{"compound": "a Si dangling bond (backed by two Si and one O) near the interface of HfSiO4 on Si(001)", "system": "0.6 Å into the Si from interface 2, the lower (001) face of Si against HfSiO4, total charge +1, reaction: Si-H + H in a bond of the channel → bare Si + H2", "method": "HSE06 + transition-state theory with a kT/h prefactor", "remark": "one path at one site in one model; this method missed its lab check", "log10 of the zero-point-corrected forward rate per second (at 125 °C)": -6.2, "log10 of the zero-point-corrected forward rate per second (at 400 °C)": 1.8, "log10 of the zero-point-corrected reverse rate per second (at 125 °C)": 3.0, "log10 of the zero-point-corrected reverse rate per second (at 400 °C)": 7.3}
{"compound": "(111) surface of germanium with one Cl atop every top-layer Ge atom", "system": "etch step (*Ge)3GeCl + H(g) → (*Ge)2GeHCl + *Ge• (H• breaking the Ge-Ge back bond), A = 1.25 nm² per surface cell", "method": "RPBE//r²SCAN+rVV10", "remark": "not checked against measurements", "adsorption energy before reaction (negative if bound) [eV]": 0.05}
{"compound": "Rh-on-Rh(111) thermal ALD (precursor: Rh(COD)(acac), reactant: H2O2)", "system": "doses: 10 Pa for 2 s then 100 Pa for 10 s, with 5 s purges, acac: acetylacetonate, cod: 1,5-cyclooctadiene", "method": "a mean-field microkinetic model on rev-vdW-DF2 (worse than guessing on published processes)", "remark": "this model missed its lab check; the model has no sink for the precursor's carbon, so any that stays limits growth; rests on which adsorbates are assumed to crowd each other; the precursor may go on decomposing, so the real window may end far lower; the film may be impure; near this end, the cycles swing, perhaps falsely, and their mean is taken", "lowest temperature of the ALD window (scanned from 50 to 400 °C) [°C]": 225}
{"compound": "a-HfO2/a-InGaZn4O7 interface with a nearby oxygen vacancy", "system": "a-InGaZn4O7 side, 6.6 Å from interface 2, local coordination 1 Ga + 1 In + 2 Zn", "method": "HSE06 hybrid DFT", "remark": "one site in one model; one charge is only metastable; the glass itself may hold the carrier; a lower structure may be missing; this method missed its lab check", "transition level above valence band of amorphous HfO2 (+2/0) [eV]": 2.59, "transition level below conduction band of amorphous HfO2 (+2/0) [eV]": 2.96}
{"compound": "F-terminated Si0.5Ge0.5(100)-(2×1) surface with one F per dimer atom", "system": "etch step F(g) → F (on the site's own Si), with the surface's Ge-Si (the named bond) parted (the first reaction of F• near the Si-Ge dimer bond of (*Ge)2(*GeF)SiF), site with one Si atom initially bonded to one F (1.59 Å) and three Ge (2.38, 2.39, 2.46 Å), 1.22 nm² surface cell", "method": "rev-vdW-DF2//r²SCAN+rVV10", "remark": "r2SCAN+rVV10 missed its lab check on barriers; a barrierless path may exist; a lower path may exist; another bond may react more easily; its electronic state is in doubt; one random arrangement of the alloy; semilocal DFT tends to lower or remove radicals' barriers; the etchant has already bound at the start; the saddle may be that of another motion", "activation barrier (from the start of the path) [eV]": 0.29, "transition-state energy (relative to the separated reactants) [eV]": -3.06}
{"compound": "amorphous GaZnO_x (Ga/Zn = 1/5)", "system": "Zn atom (bonded to 4 O; 3.67 Å from the defect) at an O vacancy holding one H (charge +1; as H on metal; the missing O was bonded to 2 Ga and 1 Zn; nearest metals Ga at 1.7 Å, Zn at 1.8 Å, Ga at 3.0 Å, Zn at 3.5 Å and Zn at 3.5 Å)", "method": "HSE06 on r²SCAN geometries", "remark": "such values missed their lab check; a learned potential made the glass; includes a lasting rearrangement of the glass", "quadrupole coupling C_Q of ⁶⁷Zn [MHz]": 33.0}
{"compound": "amorphous In-Zn oxide (In:Zn = 1:2)", "system": "interstitial H (charge 0; as H on metal; nearest metals Zn at 1.7 Å, Zn at 1.8 Å, In at 2.3 Å, In at 2.7 Å and Zn at 3.5 Å)", "method": "r2SCAN meta-GGA", "remark": "not checked against measurements; a learned potential made the glass; this form is never the stable one in HSE06", "standard deviation of the whole ESR pattern from In, Ga and H hyperfine splittings [mT]": 17.8, "standard deviation of the whole ESR pattern from In, Ga and H hyperfine splittings (without the nucleus that adds most) [mT]": 11.4, "participation ratio of the spin (as a share of a cell of about 160 atoms)": 0.056}
{"compound": "amorphous 2:1:1 indium-gallium-zinc oxide", "system": "O atom (neighbours Zn at 1.94 Å (which has 3 O), Zn at 1.96 Å (4 O), In at 2.16 Å (3 O), In at 2.17 Å (5 O); 2.89 Å from the defect) at an O vacancy holding one H (charge -1; as H on metal; the missing O was bonded to 3 In and 1 Zn; nearest metals Zn at 1.8 Å, In at 2.2 Å, In at 2.7 Å, In at 2.8 Å and In at 3.4 Å)", "method": "HSE06 ΔSCF on r²SCAN geometries", "remark": "not checked against measurements; a learned potential made the glass; it may ionize in a larger cell; metals trap two of the electrons, and in HSE06 such forms are almost never as stable as charge +1; without the cell's charged background, about 0.2 eV higher per unit of positive charge", "core-level O 1s binding-energy shift (relative to its element's mean in the defect-free film) [eV]": 0.16}
{"compound": "wurtzite GaN with Zn on 8.33% of the cation sites and O on 8.33% of the anion sites", "system": "stress-free, one quasi-random Ga44Zn4N44O4 cell, uniform polarization reversal through the layered hexagonal structure", "method": "DFT-LDA", "spontaneous polarization (half the charge switched along c) [μC/cm²]": 132.2}
{"compound": "bimolecular surface reaction of RuCl4 and AlH3 adsorbates to AlH3Cl and RuCl3 adsorbates on the (0001) face of ruthenium", "method": "optB88-vdW//rev-vdW-DF2", "remark": "this method puts whole depositions too far uphill", "reaction energy (each species adsorbed separately) [eV]": -0.39}
{"compound": "Si(110), with one H on each top Si atom, after replacing 9.6 H per nm² by Cl", "system": "reaction H(surface) + 1/2 Cl2(g) → Cl(surface) + 1/2 H2(g), 1.25 nm² cell", "method": "rev-vdW-DF2//r²SCAN+rVV10", "remark": "r2SCAN+rVV10 missed its lab check on metals", "mean reaction energy (from zero up to this coverage) [eV]": -1.47}
{"compound": "amorphous In-Ga-Zn oxide (In:Ga:Zn = 3:2:1)", "system": "O atom (bonded to 1 In and 2 Ga; to 2 In and 2 Ga without the defect; 3.62 Å from the defect) at interstitial H (charge +1; as a hydroxyl; nearest metals In at 2.5 Å, In at 2.7 Å, In at 2.7 Å, In at 2.9 Å and Ga at 2.9 Å)", "method": "HSE06 on r²SCAN geometries", "remark": "such values missed their lab check; a learned potential made the glass", "quadrupole coupling C_Q of ¹⁷O [MHz]": 4.07}